monoclinic Mg<sub>3</sub>CdZn<sub>2</sub>S<sub>6</sub> (C2, #5) by DFT (r2SCAN) (remark: doubtful: it includes the strain energy of another functional's geometry) => energy of mixing from Cd2ZnS3 and Mg2ZnS3 in the I-4m2 structure -0.340 meV/atom